Calculated properties

We ran TM on orthorhombic ScAuC<sub>2</sub> (Amm2) and found that its ΔE<sub>f</sub> is 0.3 eV atom⁻¹.
We ran DFT (r2SCAN) on tetragonal BaMg<sub>2</sub>AgGe (I4mm) and found that its ΔE<sub>f</sub> is -0.4 eV atom⁻¹.
When cubic ZrIrLiAl (F-43m) is calculated with DFT (r2SCAN), the ΔE<sub>f</sub> is -0.8 eV atom⁻¹.
We ran DFT (PBEsol) on LiCdSb (P63mc) and found that its ΔE<sub>f</sub> is -0.3 eV atom⁻¹.
We ran r2SCAN+D3(BJ) on GeSbTe3 (R-3) and found that its ΔE<sub>f</sub> is -0.1 eV atom⁻¹.
We ran optB88-vdW on trigonal Hg<sub>4</sub>STe<sub>3</sub> (P3m1) and found that its ΔE<sub>f</sub> is -0.1 eV atom⁻¹.
We ran DFT (LDA) on cubic Ag<sub>2</sub>In (Fd-3m) and found that its ΔE<sub>f</sub> is 0.0 eV atom⁻¹.
We ran PET-OMAD-S (machine-learned potential) on tetragonal SrSnC (P4/nmm) and found that its ΔE<sub>f</sub> is 0.4 eV atom⁻¹.
When ZrIrGe (P-6m2) is calculated with hybrid DFT (HSE06), the ΔE<sub>f</sub> is -1.0 eV atom⁻¹.
When orthorhombic YAuAl<sub>2</sub> (Cmcm) is calculated with DFT (LDA) (remark: doubtful: it includes the strain energy of another functional's geometry), the ΔE<sub>f</sub> is -0.7 eV atom⁻¹.
We ran hybrid DFT (HSE06) on Au2Al2STeSe2 (C2) (remark: doubtful: it includes the strain energy of another functional's geometry) and found that its ΔE<sub>f</sub> is -0.6 eV atom⁻¹.
When cubic NbMnRuIr (F-43m) is calculated with DFT (LDA) (remark: doubtful: it includes the strain energy of another functional's geometry), the ΔE<sub>f</sub> is -0.1 eV atom⁻¹.